Calculated properties

trigonal lithium bismuth sulfide LiBiS$_2$ (P3m1) by DFT (r2SCAN) -> magnetic moment 0.0 μB/atom
monoclinic Mg$_2$Zr$_2$(TeO$_6$)(BO$_3$)$_2$ (C2) by hybrid DFT (HSE06) -> calculated band gap 5.2 eV